crystal	symmetry	case	method	remark	result
Ti$_5$MnRh$_4$ (110)	P4/mmm, #123	4.2 Å thick layer	HSE06	-	calculated electronic band gap 0.00 eV
Zr$_3$SnO$_8$	P$\bar{4}$3m, #215	-	WC	doubtful: it includes the strain energy of another functional's geometry	ΔE$_f$ -3.02 eV/atom
Fe$_4$Pt	I4/m, #87	substitutional gallium impurity at the platinum site, substituted fraction x = 1/5	BEEF-vdW	-	N(E) within ~0.4 eV of E$_F$ 0.725 states/eV per atom; spin polarization near the Fermi level -47.02 %; total spin moment per cell 54.32 Bohr magnetons; largest atomic spin magnetic moment 2.694 Bohr magnetons
Ti$_5$Co$_3$	P6$_3$/mcm, #193	neutral titanium self-interstitial, 32 atoms/cell	r2SCAN	-	displacement d$_{max}$ of the most displaced host atom 1.076 angstrom
4Hb-tantalum disulfide	-	substitutional niobium impurity at the tantalum site (site 1 of 2), substituted fraction x = 1/12	rVV10	-	substitution energy -0.03 eV
Pt$_8$Ga (100)	I4/mmm, #139	8.3 Å thick layer	HSE06	-	N(E) within ~0.2 eV of E$_F$ 0.750 states/eV per atom
AgAl	P4/nmm	(100) surface, 8.6 Å film	r2SCAN	-	N(E) within ~0.2 eV of E$_F$ 0.364 states/eV per atom
SrIrRh$_2$Ga$_4$ (10$\bar{1}$0)	R$\bar{3}$m, #166	4.8 Å thick layer	HSE06	-	calculated electronic band gap 0.00 eV
MgZrPd$_2$ (110)	Fm$\bar{3}$m, #225	11.4 Å thick layer	HSE06	-	N(E) within ~0.2 eV of E$_F$ 0.560 states/eV per atom
NaPSe$_3$ (100)	P$\bar{1}$, #2	5.9 Å thick layer	PBEsol+D3(BJ)	-	electron affinity 3.95 eV
ordered Hf$_{0.25}$Zr$_{0.5}$Ti$_{0.25}$S$_2$	P$\bar{3}$m1, #164	substitutional oxygen impurity at the sulfur site (site 1 of 4), substituted fraction x = 1/24	DD-r²SCANH	-	calculated largest energy gap near the Fermi level 1.232 eV; calculated HOMO-LUMO energy gap ΔE$_{HL}$ 1.232 eV
PtAuAg$_2$	Pmm2, #25	neutral vacant silver site (next to 6 Ag, 2 Au and 4 Pt), 32 atoms/cell	vdW-DF3-opt2	-	N(E) within ~0.4 eV of E$_F$ 0.414 states/eV per atom
FeAl5	I4/mcm	Hg substituting for Al (2-fold site), 1 in 40	HISS	-	N(E) within ~0.4 eV of E$_F$ 0.332 states/eV per atom
Hf$_2$TiS$_6$	-	2D sheet	HSE06	-	E$_{vac}$ − E$_{VBM}$ 6.85 eV
YNi2Zn4	P42/mnm	-	PBEsol	-	ΔE$_f$ -0.34 eV/atom
Nb6PtAl	Pm-3	Zn substituting for Al, 1 in 4	HSE06	-	N(E) within ~0.4 eV of E$_F$ 0.901 states/eV per atom
HfSn2S4Se2	C2/m	sheet, 2 layers	r²SCAN+D3(BJ)	-	E$_{vac}$ − E$_{VBM}$ 6.33 eV
Ba$_3$Au$_2$Zn$_2$P$_4$	P$\bar{3}$m1, #164	-	r²SCAN+SOC	-	N(E) within ~0.4 eV of E$_F$ 0.156 states/eV per atom
Bi$_3$InS$_6$	Cm, #8	-	DD-RSH-CAM	-	calculated largest energy gap near the Fermi level 1.502 eV; calculated HOMO-LUMO energy gap ΔE$_{HL}$ 1.502 eV
strontium molybdate (SrMoO$_4$)	P2$_1$/c, #14	-	HSE06	-	calculated largest energy gap near the Fermi level 5.915 eV; calculated HOMO-LUMO energy gap ΔE$_{HL}$ 5.915 eV
CoPt$_2$Al	P4/mmm, #123	-	r2SCAN	-	largest atomic spin magnetic moment 1.993 Bohr magnetons
CdHg$_6$SeS$_6$	Imm2, #44	-	PBEsol	-	polycrystalline shear modulus in the Voigt-Reuss-Hill approximation 15.74 GPa; modulus of elasticity (Hill average) 43.34 GPa; frequency of the highest optical mode at Γ in the computed cell 280.0 cm^-1; Poisson's ratio ν$_H$ in the Hill approximation 0.377; longitudinal sound velocity v$_l$ (polycrystalline) 3.303 km s⁻¹; transverse sound velocity v$_t$ of the polycrystalline aggregate 1.466 km s⁻¹
VMo$_2$TaS$_8$	P3m1, #156	neutral tantalum-on-molybdenum antisite (site 2 of 2), 36 atoms/cell	HSE03	-	largest atomic spin magnetic moment 1.113 Bohr magnetons
MgHfZrAg (110)	P4mm, #99	11.1 Å thick layer	r2SCAN	-	N(E) within ~0.2 eV of E$_F$ 0.856 states/eV per atom